wurtzite BeTe (P6_3mc), uniaxial strain ∥ [11-20]: +0.75% by SCAN -> strain energy 0.420 meV per atom, uniaxial normal stress (compression negative) 0.812 GPa
ordered CdSe0.25Te0.75 (R3m), (10-10)-plane biaxial strain: +1% by PET-OMat-S (machine-learned potential) -> strain energy 1.224 meV per atom, average in-plane stress (tensile positive) 0.571 GPa
Ag3In4 (I4/mmm), -3% biaxial strain in the (001) plane by PET-OMat-S (machine-learned potential) -> strain energy 8.737 meV per atom, average in-plane stress (tensile positive) -1.854 GPa
NbSnS2Se2 (P2/m), -2.4% (100) biaxial strain, out-of-plane dimension fixed by PBE+D3(BJ) (remark: doubtful) -> strain energy 12.41 meV per atom
In2GaAlO6 (P-6m2), +3.6% (0001) biaxial strain, out-of-plane dimension fixed by MACE-MPA-0 (machine-learned potential) -> strain energy 33.66 meV per atom, average in-plane stress (tensile positive) 11.93 GPa
tetragonal Cu2CdGeSe4, (001)-plane biaxial strain: -2.4% by PBEsol+U -> strain energy 6.044 meV per atom, average in-plane stress (tensile positive) -1.790 GPa
Mg2Cu (P6222), +2% uniaxial strain along [1-100] by EAM (force field) (remark: doubtful: it relaxed to a cell whose proportions differ from the given one's by over 8%) -> strain energy 0.956 meV per atom, uniaxial normal stress (compression negative) 0.779 GPa
NiFe (R-3m), (0001)-plane biaxial strain: +1% by EAM (force field) -> strain energy 2.436 meV per atom, average in-plane stress (tensile positive) 3.522 GPa